Simulation summary

Sr₁₀N₄SeS₃ (space group P1) by SCAN → theoretical band gap 1.07 eV
CoPdHf (space group I4mm) by PET-OMat-S (machine-learned potential) → lowest ω_opt(Γ) (< 0 if imaginary) 116.6 cm⁻¹